We ran PBEsol on interstitial O in a stack of amorphous ZrO2 between TiN(001) electrodes with 5.2 more O per nm² (1.7 Å from the electrode's outer plane at interface 2, 8.6×10¹³ per cm²) (remark: one site in one model) and found that its Bader charge transfer from defect to electrode, in electrons gained by the electrode is -0.95 and its q_B(O), the net Bader charge is -1.12 e.